Calculated properties

Calculations on Al₂Nb₃ZrC₂ in P3m1, no. 156 (under 6 GPa) with r2SCAN meta-GGA yield a change in volume of -3.234 %. With DFT-LDA, we obtain for NaNbSeS in P-6m2 a volume of 18.2 Å³/atom. With DFT (PBEsol), we obtain for ordered W₀.₅Mo₀.₅N in Pmm2, no. 25 (uniaxial strain ε = -0.75% along [010]) a volume of 10.0 Å³/atom. Calculations on an ultrathin sheet of HgGeI₄ with DFT (PBEsol) (remark: without LO-TO splitting) yield a highest zone-center phonon frequency of 170 cm-1. With DFT (PBE), we obtain for MoN in P6₃/mmc, no. 194 (+1.6% equibiaxial strain in (0001), other strain components zero) a mean distance to the nearest neighbour of 2.184 Å, a shortest distance from N to its first shell of neighbours of 2.168 Å and a longest distance from N to its first shell of neighbours of 2.231 Å. With DFT (PBEsol), we obtain for Ru₂WTi in P4/mmm, no. 123 ((001) in-plane biaxial strain of -1.5%) a volume of 14.1 Å³/atom. Calculations on ordered In₀.₅Al₀.₅As₀.₅Sb₀.₅ in Pmm2, no. 25 ((100) in-plane biaxial strain of +3%) with DFT (PBE) yield a longest distance from As to its first shell of neighbours of 2.738 Å and a strain normal to the (100) plane of -1.709 %. With PET-OMAD-S (machine-learned potential), we obtain for Mg2Cd2ZnHgTe6 in P1 a transverse speed of sound in a polycrystal of 1.545 km/s and an elastic Debye temperature of 161.4 K.